When the neutral point defect Gaᵢ in GaBP₂ (space group #6) (24-atom supercell, elemental reference states) is calculated with PET-OMat-S (machine-learned potential), the defect formation energy is 3.98 eV.

When Pb2SeO4F2 (space group C2/c) is calculated with HISS, the calculated bandgap is 5.59 eV.

We ran r²SCAN on the point defect F_O (site 2 of 2) in NaFeO₂ (space group #7) (1 out of 16) and found that its energy of substitution is -0.24 eV.

When the point defect Ga_Al (next to 8 Al and 4 Mo) in TaTiMo₂Al₁₂ (space group #69) (1 out of 24) is calculated with r²SCAN, the energy of substitution is 0.29 eV.

We ran r²SCAN on the point defect As_Ge (9-fold site) in LaNi₆Ge₄ (space group #187) (1 out of 12) and found that its energy of substitution is -0.10 eV.

When a neutral S interstitial in Hf2ZrNbS8 (space group Pm) (24-atom cell) is calculated with r²SCAN+D3(BJ), the max. displacement of host atoms is 1.024 Å.

We ran HSE06 on Sc₆AlN₇ (space group #71) and found that its calculated width of the largest electronic gap close to E_F is 1.134 eV and its calculated occupied-unoccupied gap is 1.134 eV.

We ran GGA-PBEsol on the (11-20) surface of HfZrN2 (space group P63/mmc) (7.9 Å film) and found that its near-Fermi-level density of states (DOS, window half-width ≈ 0.2 eV) is 0.380 states/eV per atom.

When Mg4As7P (space group P1) is calculated with GGA-PBEsol, the bulk modulus B is 47 GPa.

When the point defect Se_Br (site 2 of 2) in Cs₅HBr₄ (space group #69) (1 out of 12) is calculated with WC (remark: doubtful), the total magnetization of the cell is 1 Bohr magnetons.

We ran r²SCAN on the (100) surface of CaRuRhAs₂ (space group #119) (4.1 Å thick film) (remark: doubtful) and found that its near-Fermi-level density of states (DOS, window half-width ≈ 0.2 eV) is 0.611 states/eV per atom.

We ran GGA-PBEsol on the point defect Ni_Pd (next to 2 Bi, 2 Mn and 8 Pd) in MnPd₆Bi (space group #123) (1 out of 24) and found that its near-Fermi-level density of states (DOS, window half-width ≈ 0.4 eV) is 0.698 states/eV per atom, its spin polarisation in the vicinity of the Fermi level is 6.68 %, its total magnetization of the cell is 19.08 Bohr magnetons and its largest local magnetic moment (spin contribution) is 3.983 Bohr magnetons.

We ran WC on the neutral point defect Va_Cu (next to 6 Al and 4 Cu) in CoCu₅Al₄ (space group #12) (cell size N_atoms = 30) and found that its near-Fermi-level density of states (DOS, window half-width ≈ 0.4 eV) is 0.532 states/eV per atom, its spin polarisation in the vicinity of the Fermi level is -29.01 %, its total magnetization of the cell is 3.19 Bohr magnetons and its largest local magnetic moment (spin contribution) is 1.008 Bohr magnetons.

We ran GGA-PBEsol on Ti3Fe4Ga (space group P4/mmm) and found that its a is 2.914 Å and its cell parameter along the c axis is 11.46 Å.

We ran PET-OMAD-S (machine-learned potential) on the neutral point defect Va_Ag in Pd₄Ag₂Cu₃ (space group #12) (36-atom supercell, elemental reference states) and found that its defect formation energy is 1.44 eV.

We ran PET-OMat-S (machine-learned potential) on the (110) surface of SrSbS2I (space group P21/m) (8.4 Å film) (remark: doubtful: the cells may differ in a second way, such as a distortion that only some of them made, so their differences needn't come from the stated change) and found that its surface energy is 0.10 J/m².